First-principles data

Formula	Symmetry	Theory	Remark	Result
CoH10P4O16	P-1, No. 2	r2SCAN+U+rVV10	-	mean Bader basin volume (Co) 9.2 Å³; mean Bader basin volume (H) 1.4 Å³; mean Bader basin volume (P) 2.8 Å³; mean Bader basin volume (O) 16.0 Å³
Ba2AuBi	Fm-3m	r2SCAN+rVV10	-	bulk modulus 35 GPa
Al4AuCu	P4/mmm, No. 123	r²SCAN	-	wavelength (dip in reflectance) 590 nm; reflectance (dip in reflectance) 27 %
PtFe4W	F-43m, No. 216	r²SCAN	metallic, and in good metals electrons carry most of the heat	bulk over shear modulus 2.04; longitudinal sound speed 5.07 km/s; transverse sound speed 2.76 km/s; mean sound speed 3.08 km/s; Debye temperature 393 K; minimum lattice thermal conductivity 1.1 W/(m K)
Ba2CdO2I2	C2/m	r2SCAN+rVV10	-	electrons per atom (filled shells, Ba 5p) 6.0; band centre from the valence band top (filled shells, Ba 5p) -10.58 eV; electrons per atom (filled shells, Cd 4d) 9.9; band centre from the valence band top (filled shells, Cd 4d) -6.76 eV; electrons per atom (filled shells, O 2p) 5.4; band centre from the valence band top (filled shells, O 2p) -0.78 eV
ZnCuF4	Cmmm, No. 65	r2SCAN+U	-	quadrupole coupling size (Zn) 14.1 MHz; highest NQR line (Zn) 3.91 MHz
PuAcRb2O6	Fm-3m, No. 225	r²SCAN	-	distance to the next valence band of its spin 0.00 eV
Mg3Rb2SiAs4	C222, No. 21	r2SCAN+rVV10	-	bulk over shear modulus 1.54; longitudinal sound speed 3.82 km/s; transverse sound speed 2.26 km/s; mean sound speed 2.50 km/s; Debye temperature 249 K; minimum lattice thermal conductivity 0.52 W/(m K)
ZrPt2Ge	Cmcm, No. 63	r²SCAN	-	elastic constant (C11) 284 GPa; elastic constant (C12) 164 GPa; elastic constant (C13) 157 GPa; elastic constant (C22) 240 GPa; elastic constant (C23) 127 GPa; elastic constant (C33) 357 GPa
HfSc2MgO6	R3, No. 146	r²SCAN	-	bulk over shear modulus 2.06; longitudinal sound speed 7.20 km/s; transverse sound speed 3.91 km/s; mean sound speed 4.36 km/s; Debye temperature 574 K; minimum lattice thermal conductivity 1.6 W/(m K)
ZnIr4V3	P4/mmm, No. 123	r²SCAN	-	mean Bader charge (V) 1.26 e; mean Bader charge (Ir) -1.07 e; mean Bader charge (Zn) 0.50 e
PtV8Nb3	R3m, No. 160	r²SCAN	-	interband ε2 (0.5 eV) 79; interband ε2 (0.75 eV) 62; interband ε2 (1 eV) 54; interband ε2 (1.25 eV) 52; interband ε2 (1.5 eV) 40; interband ε2 (2 eV) 34
La2Rh3Ir	R-3m	r²SCAN	-	wavelength (dip in reflectance) 480 nm; reflectance (dip in reflectance) 51 %
ZrNiP	P-6m2	r²SCAN	-	elastic constant (C11) 359 GPa; elastic constant (C12) 153 GPa; elastic constant (C13) 107 GPa; elastic constant (C33) 248 GPa; elastic constant (C44) 108 GPa
Zn2Y2Se	R-3m, No. 166	r²SCAN	-	wavelength (dip in reflectance) 510 nm; reflectance (dip in reflectance) 31 %
GaAu2NiO4	P-3m1, No. 164	r2SCAN+U	-	states at the Fermi level per eV per atom of its element (Ni 3d) 0.31; states at the Fermi level per eV per atom of its element (Au 5d) 0.48; states at the Fermi level per eV per atom of its element (Ga 4s) 0.00; states at the Fermi level per eV per atom of its element (Ga 4p) 0.002; states at the Fermi level per eV per atom of its element (O 2p) 0.25